First-principles data

amorphous Ga-Zn-O with Ga:Zn = 5:1, O atom (bonded to 3 Ga; 2.97 Å from the defect) at interstitial H (charge -1; as H on metal; nearest metals Ga at 1.5 Å, Zn at 2.2 Å, Ga at 2.7 Å, Ga at 3.0 Å and Ga at 3.3 Å) by r2SCAN (remark: not checked against measurements; a learned potential made the glass; usually not the lowest form at this charge; includes a lasting rearrangement of the glass; without the cell's charged background, about 0.2 eV higher per unit of positive charge; with the core hole its sign may differ) → O 1s BE shift (initial state only) vs. mean O BE of the defect-free film 0.04 eV, initial-state O 1s core-level shift (CLS) from the same atom's binding energy in the pristine structure 0.02 eV
amorphous In-Ga-Zn oxide (In:Ga:Zn = 2:3:1), O atom (neighbours Zn at 2.01 Å (which has 3 O), In at 2.12 Å (5 O), In at 2.15 Å (6 O), In at 2.30 Å (6 O); 2.71 Å from the defect) at an O vacancy (charge 0; the missing O was bonded to 2 In, 1 Ga and 1 Zn; nearest metals Zn at 1.6 Å, Ga at 1.7 Å, In at 2.4 Å, In at 2.6 Å and In at 3.5 Å) by r2SCAN (remark: not checked against measurements; a learned potential made the glass; with the core hole its sign may differ) → O 1s BE shift (initial state only) vs. mean O BE of the defect-free film 0.41 eV, initial-state O 1s core-level shift (CLS) from the same atom's binding energy in the pristine structure 0.33 eV